First-principles data

Formula; Method; Solution energy of copper [eV]; Cu migration barrier [eV]; Grain boundary energy [J/m²]
barrier layer of 10 nm TiN whose Σ5(210) grain boundaries are stuffed with aluminum and sulfur; PBE; 0.955; 0.895; -0.677
film of TiN 2 nm thick with zirconium segregated at its Σ5(210) grain boundaries; VASP (PBEsol), unrelaxed; 0.0020; 0.978; 2.16
film of TiN 2 nm thick with phosphorus segregated at its Σ5(210) grain boundaries; PBE; 1.10; 2.49; -0.782